First-principles data

GGA-PBE predicts that monoclinic Nb6C5 has a formation enthalpy of -0.71 eV per atom.
As measured, AlSb (zincblende, F-43m) has a formation enthalpy of -50.4 kJ/mol, or -0.261 eV/atom (298.15 K). GGA-PBE predicts that NaCl-type aluminum antimonide has a formation enthalpy of 0.04 eV per atom.
GGA-PBEsol gives In2GaAlSb4 (Pm) a formation enthalpy of -0.08 eV per atom.
PET-OMat-S (machine-learned potential) predicts that Ga2NP (P-6m2) (remark: doubtful: it includes the strain energy of another functional's geometry) has a formation enthalpy of 0.41 eV per atom.
GGA-PBEsol predicts that intermetallic MnFe2Pd2Ni7 (P4mm) has a formation enthalpy of -0.07 eV per atom.
rVV10 predicts that YGe2SbTe5 (P3m1) (P3m1 order with 10% unlike pairs) has a formation enthalpy of -0.40 eV per atom.
PBE+rVV10L gives V2S3Te (P3m1) (remark: doubtful: it includes the strain energy of another functional's geometry) a formation enthalpy of -0.77 eV per atom.
In experiments on CrP (Pnma), the formation enthalpy is -106.7 kJ/mol (298 K). GGA-PBE predicts that MnP-type CrP (Pnma) has a formation enthalpy of -0.56 eV per atom.
GGA-PBEsol gives intermetallic GdZnTl (P6_3/mmc) a formation enthalpy of -0.38 eV per atom.
PET-OMat-S (machine-learned potential) gives Pb2SiGe3 (P3m1) a formation enthalpy of 0.28 eV per atom.
PET-MAD-S 1.6 (machine-learned potential) gives GeScGaTe4 (I-4m2) a formation enthalpy of -0.51 eV per atom.
PET-OMAD-S (machine-learned potential) predicts that CsTi2CP (P4mm) has a formation enthalpy of -0.43 eV per atom.
GGA-PBE gives Hf3ZrN2 (Cc) a formation enthalpy of -1.21 eV per atom.
revPBE predicts that the lanthanum iron aluminum oxide La2FeAlO6 (C2/m) (remark: doubtful: it includes the strain energy of another functional's geometry) has a formation enthalpy of -2.60 eV per atom.
GGA-PBE gives FeTi2S3Se (Cm) (remark: doubtful: it includes the strain energy of another functional's geometry) a formation enthalpy of -1.05 eV per atom.
LAK gives the chromium titanium niobium nitride CrTiNbN3 (P-3m1) (remark: doubtful: it includes the strain energy of another functional's geometry) a formation enthalpy of -1.14 eV per atom.